Compound  Case  Functional  Remark  Residual energy change of the relaxed slab with the F and everything it emitted, at rest, versus the pristine slab and the isolated projectile [eV]
bare (111) face of Cu  one impact of a neutral 5 eV F atom, incidence along the surface normal, lateral distance 0.71 Å to one Cu at the top and 1.90 Å to another Cu at the top, slab temperature 0 K  PBEsol on r2SCAN geometries  not checked against measurements; a longer run might end differently; one trajectory, not a mean  -4.09